First-principles data

According to PBEsol, VRuNb2O8 (Immm) (remark: doubtful) has an E_f of -2.2 eV/atom.

At the r²SCAN level, CsZnBAsPO8 (P1) (remark: doubtful: it includes the strain energy of another functional's geometry) shows an E_f of -2.1 eV/atom.

At the PBEsol level, Mn2CuSn (Ama2) shows an E_f of 0.1 eV/atom.

At the SevenNet-0 (machine-learned potential) level, HfTiCSi (Pmn21) (remark: doubtful: it relaxed to a cell whose proportions differ from the given one's by over 8%) shows an E_f of -0.6 eV/atom.

According to r²SCAN, Ba2SrZr2SnO9 (Cmmm) has an E_f of -3.2 eV/atom.

According to LDA, Ga3PAs2 (Imm2) (remark: doubtful: it includes the strain energy of another functional's geometry) has an E_f of -0.3 eV/atom.

According to PBEsol, Sc3B5As8 (Pm) has an E_f of -0.2 eV/atom.

According to PBEsol, Ba2SO5 (C2/m) (remark: doubtful: it includes the strain energy of another functional's geometry) has an E_f of -2.4 eV/atom.

At the PBE level, L10 NiCu (P4/mmm) shows an E_f of 0.0 eV/atom.

According to PET-OMAD-S+D3(BJ) (machine-learned potential), PbHfS3 (Pnma) has an E_f of -1.3 eV/atom.

At the PBE level, YSc2N3 (P-3m1) shows an E_f of -1.8 eV/atom.

At the SevenNet-l3i5 (machine-learned potential) level, In2ScGaZn2O8 (Pm) shows an E_f of -1.9 eV/atom.

According to optB88-vdW, MgZr (R-3m) (remark: doubtful: it includes the strain energy of another functional's geometry) has an E_f of 0.1 eV/atom.

At the PBEsol level, RuIrPtNiAl4 (Pmmm) shows an E_f of -0.8 eV/atom.

At the PBE+D3(BJ) level, MgGeN2 (P3m1) (remark: doubtful: it includes the strain energy of another functional's geometry) shows an E_f of -0.6 eV/atom.

At the PBEsol level, NaLiTi2O4 (C2/m) shows an E_f of -2.6 eV/atom.